Sr2CaRhO6 [Fm-3m] by r2SCAN shifted to the HSE06 gap → direct absorption at 589 nm 51 per μm, efficiency of an ideal solar cell 0.5 μm thick by direct absorption 18.2 %
Ag3(SeO4)F [P-43m, No. 215] by r2SCAN shifted to the HSE06 gap → direct absorption at 589 nm 0.00 per μm, efficiency of an ideal solar cell 0.5 μm thick by direct absorption 3.1 %
Cs4CaPu3O12 [Im-3m, No. 229] by r2SCAN shifted to the HSE06 gap → direct absorption at 589 nm 7.8 per μm, efficiency of an ideal solar cell 0.5 μm thick by direct absorption 18.2 %
ordered Cd0.75Zn0.25Te [P-43m, No. 215] by r2SCAN+rVV10 shifted to the HSE06 gap → direct absorption at 589 nm 4.0 per μm, efficiency of an ideal solar cell 0.5 μm thick by direct absorption 27.0 %